DFT results

r2SCAN meta-GGA run on cubic CaO (calcia) (space group Fm-3m), tensile axis ∥ [110], all other σij = 0 finished: distance between the Ca-O neighbours that the load stretches most (at 0% tensile strain) = 2.396 Å, distance between the Ca-O neighbours that the load stretches most (at 1% tensile strain) = 2.405 Å, distance between the Ca-O neighbours that the load stretches most (at 2.5% tensile strain) = 2.420 Å, distance between the Ca-O neighbours that the load stretches most (at 5% tensile strain) = 2.445 Å, distance between the Ca-O neighbours that the load stretches most (at 7.5% tensile strain) = 2.473 Å, distance between the Ca-O neighbours that the load stretches most (at 10% tensile strain) = 2.502 Å